According to r²SCAN, CoZnIn₂ (space group #136) has a formation energy of -0.04 eV per atom.
According to r²SCAN, HgGaAsCl2 (space group Fddd) has a formation energy of -0.81 eV per atom.
According to r²SCAN, Ti3AlO (space group Pm-3m) has a formation energy of -1.30 eV per atom.
According to r²SCAN, Sr2Pb (space group P63/mmc) has a formation energy of -0.68 eV per atom.
At the r2SCAN+rVV10 level, CsDySb₂Te₅ (space group #62) shows a formation energy of -0.80 eV per atom.
At the r²SCAN level, Ca₃Ti₂O₇ (space group #60) shows a formation energy of -3.41 eV per atom. In the lab, Ca3Ti2O7 (Cmc21) shows a formation enthalpy of -3950.5 kJ/mol (298 K).
At the r²SCAN level, Hf2AlN MAX phase (space group P63/mmc) shows a formation energy of -1.19 eV per atom.
At the r²SCAN level, Cs₄Hg₃ZnIn₂Al₂Te₁₂ (space group #5) shows a formation energy of -0.75 eV per atom.
At the r²SCAN level, CuZn₂GaS₄ (space group #17) shows a formation energy of -0.84 eV per atom.
According to r2SCAN+rVV10, CsLiMg₃Bi₂Se (space group #39) has a formation energy of -0.79 eV per atom.
According to r2SCAN+rVV10, tin tungstate (space group #11) has a formation energy of -1.98 eV per atom. In the lab, SnWO4 (phase not stated) shows a formation enthalpy of -1163 kJ/mol (298 K).
According to r2SCAN+rVV10, NaW3Te3 (space group P63/m) has a formation energy of -0.28 eV per atom.